Computed values

Crystal; Space group; System; Functional; Softest optical mode frequency at q = 0 (negative if unstable) [cm^-1]
rhombohedral As2 Ca1 Ga2; R-3m; uniaxial strain ∥ [11-20]: -1%; DFT-PBE; 69.97
Li2BaSi4; Ima2; -; DFT-PBE; -47.94